DFT-r2SCAN run on AgAl (Pm) finished: DOS near EF (about ±0.2 eV) = 0.270 states/eV per atom
HSE06+D3(BJ) run on FOSb (P2_1) finished: computed electronic band gap = 4.0 eV
DFT-PBEsol run on KLa2O2S4Ta (P-1) (remark: without LO-TO splitting) finished: ω_max(Γ) = 639 cm-1
LAK run on O6PSbSr (P312) (remark: doubtful) finished: direction-averaged hole mass mh (harmonic mean) = 4.756 m_e